Calculated properties

| crystal | symmetry | system | method | result |
|---|---|---|---|---|
| (101)-oriented Ba4 Ca1 Mg1 surface | No. 123 | outermost layer Ba, subsurface Ba and, on the other side, outermost layer Ba, subsurface CaMg | DFT (r2SCAN) | averaged surface energy E_surf 0.40 J/m^2; average of the principal surface stresses (mean of both faces, tension positive) 0.2 N/m |
| (001)-oriented Nb1 P2 surface | No. 12 | outermost layer Nb, subsurface P and, on the other side, outermost layer P, subsurface P | DFT (r2SCAN) | averaged surface energy E_surf 1.73 J/m^2; average of the principal surface stresses (mean of both faces, tension positive) 0.9 N/m |
| (111)-oriented perovskite-type TmRh3B surface | - | outermost layer TmRh3, subsurface B and, on the other side, outermost layer B, subsurface TmRh3 | DFT (r2SCAN) | averaged surface energy E_surf 2.29 J/m^2; average of the principal surface stresses (mean of both faces, tension positive) 1.7 N/m |
| Sr2Ru7O18 | P-1 | (010) surface, ending in O over RuO, O and O and, on the other side, ending in RuO2 over O | DFT (r2SCAN) | averaged surface energy E_surf 1.06 J/m^2; average of the principal surface stresses (mean of both faces, tension positive) 0.4 N/m |
| (10-11)-oriented Cu1 La1 Pd1 surface | No. 187 | outermost layer Pd, subsurface La and, on the other side, outermost layer Cu, subsurface La | DFT (r2SCAN) | averaged surface energy E_surf 0.95 J/m^2; average of the principal surface stresses (mean of both faces, tension positive) 0.5 N/m |
| Zn2SnGeAs4 | I-4 | (101) surface, ending in half a plane of Zn over As | DFT (r2SCAN) | averaged surface energy E_surf 0.81 J/m^2; average of the principal surface stresses (mean of both faces, tension positive) 0.8 N/m |
| (10-11)-oriented Ge1 Rh3 Y2 surface | No. 166 | outermost layer Rh, subsurface Y and, on the other side, outermost layer Y, subsurface Rh2Ge | DFT (r2SCAN) | averaged surface energy E_surf 1.74 J/m^2; average of the principal surface stresses (mean of both faces, tension positive) 3.0 N/m |
| VFe4AlSi2 | R-3m | (0001) surface, ending in half a plane of Fe over Al and, on the other side, ending in half a plane of Fe over Si | DFT (r2SCAN) | averaged surface energy E_surf 3.11 J/m^2; average of the principal surface stresses (mean of both faces, tension positive) 2.1 N/m |
| (100)-oriented B2 ScCu surface | - | outermost layer Sc, subsurface Cu and, on the other side, outermost layer Cu, subsurface Sc | DFT (r2SCAN) | averaged surface energy E_surf 1.73 J/m^2; average of the principal surface stresses (mean of both faces, tension positive) 1.0 N/m |
| (01-12)-oriented Mn1 O6 Sc2 Sn1 surface | No. 146 | outermost layer 2 O, subsurface Mn and, on the other side, outermost layer O, subsurface O and 2 Sc | r²SCAN+U | averaged surface energy E_surf 1.33 J/m^2; E − E_VBM of occupied surface states 0.51 eV; bulk CBM minus lowest unoccupied surface-state energy 0.90 eV; average of the principal surface stresses (mean of both faces, tension positive) 0.2 N/m |
| (110)-oriented Ca3 Ga1 O1 surface | No. 221 | outermost layer 0.5 Ca (out of 2 Ca), subsurface CaGaO and, on the other side, outermost layer 1.5 Ca (out of 2 Ca), subsurface CaGaO | DFT (r2SCAN) | averaged surface energy E_surf 1.05 J/m^2; average of the principal surface stresses (mean of both faces, tension positive) 0.2 N/m |
| (101)-oriented Ba2 Bi2 S1 Sc2 surface | No. 139 | outermost layer Bi, subsurface Sc and, on the other side, outermost layer Ba, subsurface ScS | r²SCAN+rVV10 | averaged surface energy E_surf 0.78 J/m^2; average of the principal surface stresses (mean of both faces, tension positive) 0.4 N/m |
| (110)-oriented Ag1 Al1 S1 Se1 surface | No. 9 | outermost layer S, subsurface Al and, on the other side, outermost layer Ag, subsurface Se and Ag | DFT (r2SCAN) | averaged surface energy E_surf 0.47 J/m^2; E − E_VBM of occupied surface states 0.21 eV; average of the principal surface stresses (mean of both faces, tension positive) -0.1 N/m |
| (110)-oriented Mn1 P4 surface | No. 9 | outermost layer a half layer of P, subsurface P and MnP and, on the other side, outermost layer a half layer of P, subsurface P and P | DFT (r2SCAN) | averaged surface energy E_surf 1.45 J/m^2; average of the principal surface stresses (mean of both faces, tension positive) 1.6 N/m |
| (111)-oriented La1 Rh4 Sr1 surface | No. 216 | outermost layer a half layer of Rh, subsurface Sr and, on the other side, outermost layer a half layer of Rh, subsurface La | DFT (r2SCAN) | averaged surface energy E_surf 1.38 J/m^2; average of the principal surface stresses (mean of both faces, tension positive) 2.9 N/m |
| (0001)-oriented O1 Zr3 surface | No. 167 | outermost layer O, subsurface 3 Zr and, on the other side, outermost layer 3 Zr, subsurface O | DFT (r2SCAN) | averaged surface energy E_surf 1.94 J/m^2; average of the principal surface stresses (mean of both faces, tension positive) 0.9 N/m |